Computed values

With PBE0-D3(BJ), we obtain for gaseous LaCl3(C2H4) a R(La-Cl), central atom-ligand of 2.591 Å, a shortest La-C bond length (center to ligand) of 3.063 Å, a longest La-C bond length, centre to ligand of 3.067 Å, an intrinsic atomic orbital partial charge on the central lanthanum of 1.14 e and a central-atom La charge from Bader charge analysis of 2.08 e.
Calculations on gaseous LaCl2(NMe2) with PBE0-D3(BJ) yield a R(La-Cl), central atom-ligand of 2.623 Å, a R(La-N), central atom-ligand of 2.192 Å, an intrinsic atomic orbital partial charge on the central lanthanum of 1.17 e and a central-atom La charge from Bader charge analysis of 2.06 e.
Calculations on gaseous LaCl2(SMe)⁻ (doublet, anion of: dichloro(methanethiolato)lanthanum) with ωB97X-D3(BJ) yield a r(La-Cl) (center to ligand) of 2.677 Å, a La–S distance of 2.718 Å, a Cl–La–Cl angle of 117 deg, a minimum Cl-La-S angle of 111 deg and a largest chlorine–lanthanum–sulfur bond angle of 115 deg.